First-principles data

crystal	space group	case	theory	relative coherence contribution to the lattice thermal conductivity at 300 K (BTE, r2SCAN, one element's mass changed) [%]	four-phonon contribution to the total scattering rate of heat-carrying phonons at 300 K with one element's mass modified (BTE, r2SCAN) [%]	κ-weighted median phonon MFP at 300 K with mass substitution on one element (Boltzmann transport, r2SCAN meta-GGA) [nm]	κ$_{L}$ along a at 300 K (BTE, r2SCAN, one element's mass modified) [W/mK]	phonon thermal conductivity along the b axis at T = 300 K from r²SCAN Boltzmann transport calculations with the mass of one atomic species modified [W/mK]	κ$_{ph}$ ∥ c (300 K, phonon BTE, DFT-r2SCAN, modified mass for one element) [W/mK]
tetragonal AgZn$_{2}$InTe$_{4}$	I$\bar{4}$2m	temperature: 300, mass of: In, mass: 27.0	Boltzmann equation in r²SCAN, with In's mass set to 27	2.50	21.7	112.8	3.83	3.83	3.52
rhombohedral Ca$_{4}$NiO$_{6}$	R$\bar{3}$c	temperature: 300, mass of: Ni, mass: 106.4	Boltzmann equation in r²SCAN, with Ni's mass set to 106.4	10.33	5.3	20.9	4.71	4.71	5.65
MgCd2Se3	Imm2	temperature: 300, mass of: Cd, mass: 200.6	Boltzmann equation in r²SCAN+rVV10, with Cd's mass set to 200.6	1.51	22.4	135.1	4.75	3.31	4.05
orthorhombic Y$_{3}$AlS$_{6}$	Cmc2$_{1}$	temperature: 300, mass of: S, mass: 16.0	Boltzmann equation in r²SCAN, with S's mass set to 16	5.25	4.9	74.4	5.06	3.48	5.22
ilmenite cadmium titanium oxide	R$\bar{3}$	temperature: 300, mass of: Cd, mass: 65.4	Boltzmann equation in r²SCAN+rVV10, with Cd's mass set to 65.4	5.95	6.6	52.1	8.28	8.28	6.59
monoclinic CuGaTeS	Cc	temperature: 300, mass of: Te, mass: 32.1	Boltzmann equation in r²SCAN, with Te's mass set to 32.1	1.56	11.4	192.2	8.75	8.07	9.33
trigonal Ga$_{3}$SiCN$_{3}$	P3m1	temperature: 300, mass of: Si, mass: 69.7	Boltzmann equation in r²SCAN, with Si's mass set to 69.7	0.00	4.0	414.2	202.06	202.06	152.09
triclinic MgAuF$_{5}$	P$\bar{1}$	temperature: 300, mass of: Au, mass: 24.3	Boltzmann equation in r²SCAN, with Au's mass set to 24.3	8.07	14.3	7.7	5.78	4.55	4.24
Cu2In2TeS3	C2	temperature: 300, mass of: In, mass: 69.7	Boltzmann equation in r²SCAN, with In's mass set to 69.7	1.77	15.9	153.2	6.30	5.97	6.07
orthorhombic barium orthosilicate	Pnma	temperature: 300, mass of: Ba, mass: 87.6	Boltzmann equation in r²SCAN, with Ba's mass set to 87.6	31.18	22.5	6.2	1.46	1.33	1.16
MgCdSn2P4	I-4	temperature: 300, mass of: Cd, mass: 24.3	Boltzmann equation in r²SCAN+rVV10, with Cd's mass set to 24.3	0.51	10.2	281.9	17.56	17.56	18.69
monoclinic Sr$_{2}$ErBiO$_{6}$	P2$_{1}$/c	temperature: 300, mass of: Er, mass: 88.9	Boltzmann equation in r²SCAN, with Er's mass set to 88.9	11.00	9.0	45.5	3.83	3.55	3.96